DFT results

| Compound | Space group | System | Functional | Remark | Result |
|---|---|---|---|---|---|
| NdFeO3 perovskite | - | (121) surface | r2SCAN+U+rVV10 | - | specific surface energy 1.5 J/m^2 |
| CsAlO2 (cesium aluminum oxide) | Fd-3m | (111) surface | r2SCAN+rVV10 | - | IP 3.1 eV |
| HfTaRu2 intermetallic | Fm-3m | - | DFT (r2SCAN) | - | average volume per atom 16 Å³ per atom |
| InGa2P3 (indium gallium phosphide) | Cc | - | DFT (r2SCAN) | - | bulk elastic modulus 80 GPa |
| SrNb8O14 (strontium niobium oxide) | Pbam | - | DFT (r2SCAN) | - | sulfurization energy using H2S -0.07 eV per H₂S |
| Zr8O2N3 | R-3m | neutral vacant nitrogen site, under nitrogen-rich conditions | DFT (r2SCAN) | - | E_f 3.4 eV |
| BaSiO3 | C2/c | - | hybrid DFT (HSE06) | - | calculated energy gap 6.3 eV |
| TiGe4O10 | P-1 | - | hybrid DFT (HSE06) | - | average volume per atom 9 Å³ per atom |
| β-LiAsSe2 | - | (010) surface | DFT (r2SCAN) | on (010), next to As and Se | r2SCAN activation energy for dissociation of adsorbed H2 1.68 eV; r2SCAN activation energy for H2 dissociation from the gas phase 1.604 eV; energy of dissociatively adsorbed H2 with adjacent fragments, using the r²SCAN functional 0.54 eV; TS energy for H2 bond scission calculated with the r2SCAN meta-GGA 1.60 eV |
| Fe5Ni3 intermetallic | P4/mmm | (100) surface | DFT (r2SCAN) | - | specific surface energy 2.4 J/m^2 |
| SnSb3 | R-3m | (02-21) surface | r2SCAN+rVV10 | - | E_vac − EF 4.8 eV |
| Zr6CoGa2 intermetallic | P-62m | (21-30) surface | DFT (r2SCAN) | - | specific surface energy 1.8 J/m^2 |
| PaOs intermetallic | Pm-3m | (221) surface | DFT (r2SCAN) | perhaps lowered by a distortion | specific surface energy 1.1 J/m^2 |
| La4Au4O11(OH) | P1 | - | DFT (r2SCAN) | - | calculated minimum direct band gap 0.96 eV |
| SrTe2 | I4/mcm | - | r2SCANh | - | calculated energy gap 1.1 eV |
| Ag2HgSiTe4 | I-42m | (001) surface | band alignment (HSE06, as a correction to r2SCAN+rVV10) | about 0.5 eV more on a face of like energy | depth of the valence band edge below the water oxidation level at pH 7 with the HSE06 hybrid functional -0.35 eV |
| SrZnO2 (strontium zinc oxide) | Pnma | - | r2SCAN (on a learned potential's structures, which DFT didn't relax again where its forces were small, with any size correction from that potential's own relaxations) | - | migration energy for vacancy-mediated O diffusion along the most favorable pathway 0.93 eV |
| MnSc7In8Se16 (manganese scandium indium selenide) | C2/m | - | HSEsol | - | E_form -1.3 eV atom⁻¹ |
| AgMg2InS4 (silver magnesium indium sulfide) | Pmn2_1 | - | the study of doping limits (r2SCAN+rVV10, against HSE06's band edges) | - | p-type doping limit above the VBM 1.09 eV; n-type doping limit below the conduction band minimum 0.87 eV |
| Na2PdO2 (sodium palladium oxide) | Immm | - | DD-RSH-CAM with spin-orbit coupling | - | calculated excess of the smallest direct bandgap over the fundamental bandgap at the DD-RSH-CAM level 0.33 eV |
| SnTe5 | P-3m1 | (10-10) surface | r2SCAN+rVV10 | - | specific surface energy 0.3 J/m^2 |
| Sr3Ta4O12 (strontium tantalum oxide) | Im-3 | (211) surface | DFT (r2SCAN) | - | specific surface energy 1.5 J/m^2 |
| Zr2TiC3 | P-3m1 | dilute Mg solute | DFT (r2SCAN) | - | solution enthalpy ΔH_sol of magnesium 2.48 eV; heat of solution of magnesium at its solubility limit 2.48 eV; lattice volume change per dissolved magnesium atom -1.4 Å³ |
| Nb2Ni5Te6 (niobium nickel telluride) | P-1 | - | r2SCAN+rVV10 | - | density ρ 7.81 g cm⁻³; E_hull (compound itself excluded from the hull) 22 meV atom⁻¹; cohesive energy 4.45 eV atom⁻¹; electronic density of states at the Fermi level N(EF) 0.47 per eV per atom |